First-principles data

Formula & Space group & Theory & Cell volume per atom [A^3/atom] \\
\hline
MoFeAl6 & C2/m & MACE-MPA-0 (machine-learned potential) & 14.1 \\